Simulation summary

O interstitial near the amorphous La2O3/amorphous SiO2 interface (2.0 Å into the amorphous SiO2 from interface 1, bonded to 1 La + 1 O + 1 Si at charge 0, bonded to 2 Si at charge -2) was studied in HSE06 (remark: one site in one model; includes a wider rearrangement of the stack; not converged with the cell's size; this method missed its lab check), where its transition level above valence band of amorphous La2O3 (0/-2) equals 0.95 eV, its transition level below conduction band of amorphous La2O3 (0/-2) equals 3.77 eV, its transition level above valence band of amorphous SiO2 (0/-2) equals 2.98 eV and its transition level below conduction band of amorphous SiO2 (0/-2) equals 4.49 eV.